{"formula": "Bi₅Se₈", "sg": "F4̄3m", "case": "P(Se) defect (4-fold site), 3.12% P doping", "xc": "r²SCAN", "lattice constant a [Å]": 12.04, "mean distance from the doped site to its 4 nearest neighbours [Å]": 2.823, "change in volume per atom [%]": -0.857}
{"formula": "Ru3GaAl2", "sg": "Cmmm", "case": "neutral Ru vacancy (next to 6 Al and 2 Ga), 24-atom cell", "xc": "r²SCAN", "density of states within about 0.4 eV of the Fermi level [states/eV per atom]": 0.714}